Calculated properties

tetragonal Ti₂Rh (I4/mmm, No. 139), Ta-on-Ti substitution, 1 in every 18 substituted
functional: vdW-DF-cx
remark: doubtful: it includes the strain energy of another functional's geometry
substitution energy: 0.4 eV